1. α-cristobalite SiO2 (101) with silanol number αOH = 4.9 nm⁻² (single silanols), Br atom (bonded to Ta; Br-Ta 2.40 Å) of intact adsorbed TaBr5, surface coverage 0.61 nm⁻²: PBEsol ΔSCF on r2SCAN+rVV10 geometries (remark: not checked against measurements) Br 3d5/2 core-level shift vs. the mean of the 5 Br atoms bonded to Ta in gas-phase TaBr5 -0.73 eV
2. bare Rh(111), Br atom (bonded to Ti, and to 3 Rh of the surface) of intact adsorbed TiBr4, coverage 1.01 per nm²: r2SCAN ΔSCF on r2SCAN+rVV10 geometries (remark: not checked against measurements; partly dissociated, with a bond stretched by over 18%) Br 3d5/2 BE shift (after adding the work function of the surface without adsorbates, reference: Br attached to Ti in TiBr4 vapor) -1.96 eV, Br 3d5/2 BE shift, initial-state part (adsorbate-free surface WF added, reference: Br bonded to Ti in gas-phase TiBr4) 0.67 eV, Br 3d5/2 BE shift due to final-state effects, referenced to Br bound to Ti in TiBr4 vapor (WF of the adsorbate-free surface added to the BE) -2.63 eV